DFT results

formula  space group  case  theory  remark  result
Ti3Pt2CuInSn2  Imm2  (011) surface  r2SCAN  may be polar  E<sub>surf</sub> 1.91 J/m^2
Sc<sub>4</sub>C<sub>2</sub>SI  R-3m  -  r2SCAN  -  volumetric mass density 4.41 g cm⁻³; signed distance to the hull of all other phases (positive above) 12 meV atom⁻¹; cohesive energy of the solid 5.67 eV per atom; total DOS at the Fermi energy 0.23 per eV per atom
SmMoN3  R3c  (11-20) surface  r2SCAN  -  E<sub>surf</sub> 1.27 J/m^2
K<sub>8</sub>Zn<sub>4</sub>Ge<sub>4</sub>O<sub>15</sub>(O<sub>2</sub>)  P2<sub>1</sub>  -  HSE06  -  computed band-gap energy 4.37 eV